DFT results

[r2SCAN+rVV10] S3O8 (space group Cm): average volume per atom = 14.8 Å3/atom